Sn2Ni2Sr (P4/nmm) by r²SCAN -> interband ε2 (3 eV) 6.9, interband ε2 (5 eV) 5.8
TlSr2Na2 (I4/mmm) by r²SCAN -> interband ε2 (3 eV) 3.0, interband ε2 (5 eV) 2.0
Nb2Ti (C2/m) by r²SCAN -> interband ε2 (3 eV) 17, interband ε2 (5 eV) 13
Ga6ZnCa (P4/mmm) by r²SCAN -> interband ε2 (0.5 eV) 110, interband ε2 (0.75 eV) 52, interband ε2 (1 eV) 41, interband ε2 (1.25 eV) 33, interband ε2 (1.5 eV) 23, interband ε2 (2 eV) 26
PtV2Ti (P4_2/mmc) by r²SCAN -> interband ε2 (0.5 eV) 95, interband ε2 (0.75 eV) 69, interband ε2 (1 eV) 54, interband ε2 (1.25 eV) 56, interband ε2 (1.5 eV) 52, interband ε2 (2 eV) 32
La2Pt4CuSb3 (P-4m2) by r²SCAN -> interband ε2 (3 eV) 11, interband ε2 (5 eV) 7.9
Sc3TeS (P2_1/m) by r²SCAN -> interband ε2 (0.5 eV) 45, interband ε2 (0.75 eV) 31, interband ε2 (1 eV) 23, interband ε2 (1.25 eV) 21, interband ε2 (1.5 eV) 19, interband ε2 (2 eV) 12
SnAgLi2 (Fm-3m) by r²SCAN -> interband ε2 (3 eV) 10, interband ε2 (5 eV) 3.5
β-HgS by r2SCAN+rVV10 -> interband ε2 (0.5 eV) 4.0, interband ε2 (0.75 eV) 3.6, interband ε2 (1 eV) 3.4, interband ε2 (1.25 eV) 3.3, interband ε2 (1.5 eV) 3.3, interband ε2 (2 eV) 3.6
La3Pd4 (Cmcm) by r²SCAN -> interband ε2 (3 eV) 12, interband ε2 (5 eV) 8.6
YCoGe2 (Immm) by r²SCAN -> interband ε2 (3 eV) 16, interband ε2 (5 eV) 12
Cu3Pd2 (C2/m) by r²SCAN -> interband ε2 (0.5 eV) 31, interband ε2 (0.75 eV) 29, interband ε2 (1 eV) 35, interband ε2 (1.25 eV) 30, interband ε2 (1.5 eV) 25, interband ε2 (2 eV) 16
CuLaP2 (P4/nmm) by r²SCAN -> interband ε2 (3 eV) 15, interband ε2 (5 eV) 9.1
Pd4YSi (Cmmm) by r²SCAN -> interband ε2 (0.5 eV) 84, interband ε2 (0.75 eV) 59, interband ε2 (1 eV) 40, interband ε2 (1.25 eV) 31, interband ε2 (1.5 eV) 24, interband ε2 (2 eV) 14
AlGa4Mg5 (P4/mmm) by r²SCAN -> interband ε2 (3 eV) 9.0, interband ε2 (5 eV) 2.0
ReCrSr2O6 (Fm-3m) by r2SCAN+U -> interband ε2 (0.5 eV) 1.3, interband ε2 (0.75 eV) 0.30, interband ε2 (1 eV) 0.10, interband ε2 (1.25 eV) 0.04, interband ε2 (1.5 eV) 0.01, interband ε2 (2 eV) 0.00
EuIrIn4 (Cmcm) by r²SCAN -> interband ε2 (0.5 eV) 103, interband ε2 (0.75 eV) 60, interband ε2 (1 eV) 42, interband ε2 (1.25 eV) 32, interband ε2 (1.5 eV) 25, interband ε2 (2 eV) 18
Al4PdIr (C2/m) by r²SCAN -> interband ε2 (0.5 eV) 16, interband ε2 (0.75 eV) 17, interband ε2 (1 eV) 19, interband ε2 (1.25 eV) 16, interband ε2 (1.5 eV) 17, interband ε2 (2 eV) 18
GaCu3Ba4 (Pmm2) by r²SCAN -> interband ε2 (0.5 eV) 44, interband ε2 (0.75 eV) 29, interband ε2 (1 eV) 20, interband ε2 (1.25 eV) 19, interband ε2 (1.5 eV) 18, interband ε2 (2 eV) 14
Ba2CaBiO6 (Fm-3m) by r²SCAN -> interband ε2 (3 eV) 0.01, interband ε2 (5 eV) 1.1
GaFeMg (P4/nmm) by r²SCAN -> interband ε2 (3 eV) 14, interband ε2 (5 eV) 8.4
GaPt2LaSi (P4/nmm) by r²SCAN -> interband ε2 (0.5 eV) 46, interband ε2 (0.75 eV) 57, interband ε2 (1 eV) 36, interband ε2 (1.25 eV) 27, interband ε2 (1.5 eV) 19, interband ε2 (2 eV) 13
Rh3SmC (Pm-3m) by r²SCAN -> interband ε2 (0.5 eV) 18, interband ε2 (0.75 eV) 22, interband ε2 (1 eV) 23, interband ε2 (1.25 eV) 23, interband ε2 (1.5 eV) 21, interband ε2 (2 eV) 21
AlZn7 (P-6m2) by r²SCAN -> interband ε2 (3 eV) 12, interband ε2 (5 eV) 1.5
PtRuFeTa (Pmmm) by r²SCAN -> interband ε2 (0.5 eV) 25, interband ε2 (0.75 eV) 25, interband ε2 (1 eV) 27, interband ε2 (1.25 eV) 26, interband ε2 (1.5 eV) 28, interband ε2 (2 eV) 34
Zn6PdRh (P4/mmm) by r²SCAN -> interband ε2 (3 eV) 10, interband ε2 (5 eV) 7.7
Ga7Au2Y3 (Cmmm) by r²SCAN -> interband ε2 (3 eV) 14, interband ε2 (5 eV) 8.2
Zn4AuCa2Si3 (P-4m2) by r²SCAN -> interband ε2 (3 eV) 22, interband ε2 (5 eV) 7.3
PbCdNa2 (F-43m) by r²SCAN -> interband ε2 (0.5 eV) 28, interband ε2 (0.75 eV) 26, interband ε2 (1 eV) 22, interband ε2 (1.25 eV) 18, interband ε2 (1.5 eV) 16, interband ε2 (2 eV) 37
PdHf2Sb3 (P-4m2) by r²SCAN -> interband ε2 (0.5 eV) 32, interband ε2 (0.75 eV) 34, interband ε2 (1 eV) 30, interband ε2 (1.25 eV) 20, interband ε2 (1.5 eV) 19, interband ε2 (2 eV) 17
In2Pd3Ti (P4/mmm) by r²SCAN -> interband ε2 (0.5 eV) 24, interband ε2 (0.75 eV) 20, interband ε2 (1 eV) 36, interband ε2 (1.25 eV) 51, interband ε2 (1.5 eV) 36, interband ε2 (2 eV) 17
CrYB4 (Pbam) by r²SCAN -> interband ε2 (0.5 eV) 29, interband ε2 (0.75 eV) 27, interband ε2 (1 eV) 20, interband ε2 (1.25 eV) 19, interband ε2 (1.5 eV) 20, interband ε2 (2 eV) 20